Simulation summary

r²SCAN ΔSCF on r²SCAN+rVV10 geometries predicts that an I atom (in I3Ti; bonded to Ti, and to Hf of the surface) of reacted TiI4 (split into I3Ti (on Hf and O) and I (on Hf)) on bare monoclinic HfO2(-111) (coverage 0.76 per nm²) (remark: its lab check passed, but had no case like this; other products may be lower) has an I 3d5/2 core ionization energy (relative to the vacuum level of the surface with no adsorbate, calibrated using one experimental peak) of 624.77 eV.

HSE06 ΔSCF on r²SCAN+rVV10 geometries predicts that an I atom (in H2ISi; bonded to Si) of reacted SiH2I2 (split into H2ISi (on As) and I (on Ga)) on bare GaAs(110) (coverage 0.74 per nm²) (remark: its lab check passed, but had no case like this; other products may be lower) has an I 3d5/2 core ionization energy (relative to the vacuum level of the surface with no adsorbate, calibrated using one experimental peak) of 625.44 eV.